Simulation summary

ion-pair production in the gas phase (e + WH2F3 → WH2F2⁺ + F⁻ + e) | B2GP-PLYP-D3(BJ)//ωB97X-D3(BJ) (remark: not checked against measurements) | minimum energy thermochemically required for the reaction at 0 K 9.65 eV